r2SCAN ΔSCF on r2SCAN+rVV10 geometries run on surface-hydroxylated m-HfO2(-111) (2.3 OH_t and 2.3 OH_br per nm²), Cl atom (bonded to Hf of the surface) of intact adsorbed SiH3Cl, at a coverage of 0.76/nm² (remark: not checked against measurements; partly dissociated, with a bond stretched by over 18%; at best metastable, as a reacted form is lower) finished: EB(Cl 2p3/2) − EB(Cl 2p3/2, Cl bonded to Si in SiH3Cl gas) = -2.87 eV, initial-state component of the Cl 2p3/2 binding energy shift with respect to Cl bound to Si in gaseous SiH3Cl = -1.01 eV, electronic relaxation part of the chlorine 2p3/2 XPS shift, referenced to Cl attached to Si in SiH3Cl vapour = -1.86 eV